Simulation summary

(101)-oriented Nb3Al2 surface (#127) | r2SCAN | work function: 3.88 eV
(11-22)-oriented SrPd4Si surface (#191) | r2SCAN | work function: 3.84 eV
(111)-oriented CaGeN surface (#129) | r2SCAN | work function: 3.15 eV
(021)-oriented Ca2Cu2Si surface (#15) | r2SCAN | work function: 3.13 eV
TiCoPt (Cmcm), (010) surface | r2SCAN | work function: 4.68 eV
(331)-oriented MgCu2-type ThRu2 surface | r2SCAN | work function: 3.48 eV
(20-1)-oriented Sc5Se2 surface (#15) | r2SCAN | work function: 3.21 eV
(0001)-oriented Sc3ZnGa2 surface (#164) | r2SCAN | work function: 3.90 eV
(212)-oriented Ti2CrRh surface (#123) | r2SCAN | work function: 3.85 eV
(105)-oriented BaCo2Ge2 surface (#139), no spin | PBEsol | work function: 3.06 eV
(10-12)-oriented V2GeC surface (#194) | r2SCAN | work function: 3.78 eV
(001)-oriented Sr2CuO4 surface (#139) | r2SCAN | work function: 3.78 eV
(201)-oriented CuSbSe surface (#62) | r2SCAN+rVV10 | work function: 4.57 eV
Ni4GeB (P21/m), (100) surface, no spin | r2SCAN | work function: 4.66 eV
(10-3)-oriented Ti2Ta3W surface (#2) | r2SCAN | work function: 4.70 eV
Ti4Ni4Ge7 (I4/mmm), (310) surface, no spin | PBEsol | work function: 4.48 eV
(110)-oriented CaHg8 surface (#139) | r2SCAN | work function: 3.83 eV
(211)-oriented Tb2Rh3Ga5 surface (#72) | r2SCAN | work function: 3.99 eV
NiIn5 (Pmma), (011) surface, no spin | r2SCAN | work function: 3.92 eV
(101)-oriented MAB phase Mn2AlB2 surface | r2SCAN | work function: 4.75 eV
(301)-oriented FeCo4Ni4 surface (#139) | r2SCAN | work function: 4.94 eV
(112)-oriented HfCoSi surface (#62) | r2SCAN | work function: 4.19 eV
(112)-oriented Os2Ge3 surface (#116) | r2SCAN | work function: 4.66 eV
(331)-oriented cubic Laves phase NaPt2 surface | r2SCAN | work function: 3.97 eV